First-principles data

clean wurtzite ZnO(10-10) surface, etch step Cl2(g) → Cl (on 1 O and 1 Zn) + Cl (on 2 Zn), with the surface's Zn-O formed, and Zn-O parted (Cl2 breaking its Cl-Cl bond), lateral cell size: 1.34 nm² by transition-state theory on r2SCAN+rVV10 (remark: not checked against measurements; a lower path may exist) -> log₁₀[k(25 °C)/s⁻¹] for reaction from the adsorbed complex 11.3, log₁₀[k(250 °C)/s⁻¹] for reaction from the adsorbed complex 12.0
OH-functionalized amorphous SiO2 (4.1 groups/nm²), reaction O-H* + O-Ta(NtBu)(NMe2)2* → (O)2Ta(NtBu)(NMe2)* + HNMe2 (later ligand exchange; following O-H* + Ta(NtBu)(NMe2)3 → O-Ta(NtBu)(NMe2)2* + HNMe2; the grafted Ta is bonded to one O of the surface), computational cell spanning 1.45 nm^2 by transition-state theory on r2SCAN+rVV10 (remark: this method missed its lab check on barriers; may be largely strain; one patch of a glass that a learned potential made) -> log10 of the barrier-crossing rate constant (k in s⁻¹) at 100 °C 6.7, log10 of the barrier-crossing rate constant (k in s⁻¹) at 200 °C 7.8, log10 of the barrier-crossing rate constant (k in s⁻¹) at 300 °C 8.5, log10 of the barrier-crossing rate constant (k in s⁻¹) at 400 °C 9.0
β-Si3N4(0001) with 6.0 NH2 and 6.0 NH per nm², reaction N-H* + HfI4 → N-HfI3* + HI (first ligand exchange), 1.50 nm² cell by transition-state theory on rev-vdW-DF2//r2SCAN+rVV10 (remark: r2SCAN+rVV10 missed its lab check on barriers; a lower path may exist; the products lie above the transition state) -> lg(k/s⁻¹), adsorbed state → TS, at 100 °C 6.3, lg(k/s⁻¹), adsorbed state → TS, at 200 °C 7.6, lg(k/s⁻¹), adsorbed state → TS, at 300 °C 8.4
hydroxylated m-HfO2(001) slab carrying 7.6 bridging OH groups per square nanometre, reaction O-H* + (O)2GaMe* → (O)3Ga* + CH4 (later ligand exchange; following O-H* + GaMe3 → O-GaMe2* + CH4 and then O-H* + O-GaMe2* → (O)2GaMe* + CH4; the grafted Ga is bonded to three O of the surface), computational cell spanning 1.06 nm^2 by transition-state theory on RPBE//r2SCAN+rVV10 (remark: r2SCAN+rVV10 missed its lab check on barriers; a higher saddle may lie on the way; may be largely strain) -> log10 of the barrier-crossing rate constant (k in s⁻¹) at 100 °C -14.8, log10 of the barrier-crossing rate constant (k in s⁻¹) at 200 °C -8.9, log10 of the barrier-crossing rate constant (k in s⁻¹) at 300 °C -5.1, log10 of the barrier-crossing rate constant (k in s⁻¹) at 400 °C -2.5
H-terminated Ge(111) (one H per surface Ge atom), etch step (*Ge)SiF3 → *GeF + SiF2(g) (SiF2 leaving), lateral cell size: 1.25 nm² by transition-state theory on RPBE//r2SCAN+rVV10 (remark: r2SCAN+rVV10 missed its lab check on barriers; the products lie above the transition state; the saddle may be that of another motion) -> log10 of the barrier-crossing rate constant in s⁻¹ at 25 °C -24.9, log10 of the barrier-crossing rate constant in s⁻¹ at 250 °C -8.1, log10 of the barrier-crossing rate constant in s⁻¹ at 600 °C 0.9
hydroxylated α-Al2O3(0001), with 15.3 bridging OH per nm², reaction O-H* + O-Al(OMe)2* → (O)2Al(OMe)* + MeOH (later ligand exchange; following O-H* + Al(OMe)3 → O-Al(OMe)2* + MeOH; the grafted Al is bonded to one O and two OH of the surface), computational cell spanning 1.37 nm^2 by transition-state theory on r2SCAN+rVV10 (remark: this method missed its lab check on barriers; the products lie above the transition state) -> log10 of the barrier-crossing rate constant (k in s⁻¹) at 100 °C 9.2, log10 of the barrier-crossing rate constant (k in s⁻¹) at 200 °C 10.1, log10 of the barrier-crossing rate constant (k in s⁻¹) at 300 °C 10.6, log10 of the barrier-crossing rate constant (k in s⁻¹) at 400 °C 11.0
bare Si(111)-(2×2) surface with adatoms, reaction B(CH3)3(g) → B(CH3)2* + CH3* (dissociative adsorption; B(CH3)2 goes to the Si rest atom and CH3 to the Si adatom) at an adatom and the nearest rest atom (bare Si and bare Si), 1.54 nm² simulation cell by transition-state theory on r2SCAN+rVV10 (remark: this method missed its lab check on barriers) -> lg(k/s⁻¹), adsorbed state → TS, at 400 °C 6.8, lg(k/s⁻¹), adsorbed state → TS, at 600 °C 8.2, lg(k/s⁻¹), adsorbed state → TS, at 800 °C 9.1, lg(k/s⁻¹), adsorbed state → TS, at 1000 °C 9.7
otherwise Cl-passivated Si(001)-2×1 surface with rebonded SB steps, reaction H* + H* → H2(g) (recombinative desorption) at two neighbouring rebonded atoms at a step's foot (Si-H and Ge-H), 4.73 nm² simulation cell by transition-state theory on rev-vdW-DF2//r2SCAN+rVV10 (remark: r2SCAN+rVV10 missed its lab check on barriers) -> log10(k/s⁻¹) at 400 °C 1.8, log10(k/s⁻¹) at 600 °C 4.7, log10(k/s⁻¹) at 800 °C 6.6, log10(k/s⁻¹) at 1000 °C 7.8
hydroxylated hexagonal La2O3(0001), with 10.0 OH per nm², reaction O-H* + InMe3 → O-InMe2* + CH4 (first ligand exchange), 1.20 nm² cell by transition-state theory on HSE06-D3(BJ)//r2SCAN+rVV10 (remark: r2SCAN+rVV10 missed its lab check on barriers) -> lg(k/s⁻¹), adsorbed state → TS, at 100 °C 1.9, lg(k/s⁻¹), adsorbed state → TS, at 200 °C 4.1, lg(k/s⁻¹), adsorbed state → TS, at 300 °C 5.5, lg(k/s⁻¹), adsorbed state → TS, at 400 °C 6.5
GaAs(100)-(2×2), ending in As dimers with one H each, etch step *Ga + *AsH + HF(g) + H2O(g) → *Ga-F + *AsH-H + H2O(g) (HF splitting its H-F bond over Ga and AsH, with H2O as the proton's relay), in-plane supercell area: 1.28 nm2 by transition-state theory on RPBE//r2SCAN+rVV10 (remark: not checked against measurements) -> log10 of the rate coefficient in s⁻¹ for crossing the activation barrier from the adsorbed state, 25 °C -5.9, log10 of the rate coefficient in s⁻¹ for crossing the activation barrier from the adsorbed state, 250 °C 1.4
(0001) surface of GaN with three quarters of the topmost gallium atoms capped by OH and the remainder by H2O, etch step *Ga + *OH + HCl(g) + H2O(g) → *Ga-Cl + H2O(g) + H2O(g) (HCl turning OH into H2O, with H2O as the proton's relay), in-plane supercell area: 1.05 nm2 by transition-state theory on HSE06-D3(BJ)//r2SCAN+rVV10 (remark: not checked against measurements; a barrierless path may exist; the polar slab has an unscreened field; the products lie above the transition state; the saddle may be that of another motion; the surface is metastable, as it has a lower form) -> log10 of the first-order rate constant in s⁻¹ for barrier crossing from an intermediate at 25 °C 2.2, log10 of the first-order rate constant in s⁻¹ for barrier crossing from an intermediate at 250 °C 6.9, log10 of the first-order rate constant in s⁻¹ for barrier crossing from an intermediate at 600 °C 9.5